Simulation summary

With r2SCAN on r2SCAN+rVV10 geometries, we obtain for a free-standing (111) film of 6 cation layers cut from monoclinic (P21/c) Hf0.5Zr0.5O2 (Hf and Zr in alternate planes, bare, doped with 1 Ti for Hf per 49 Å² cell, dopants in the outermost cation layer) (remark: not checked against measurements) a dissolution energy of rutile TiO2 with displaced host cations forming monoclinic HfO2 of -0.033 eV per Ti and a vacuum-level step change ΔΔE_vac (doped minus undoped, dopant side minus opposite side) of 0.25 eV.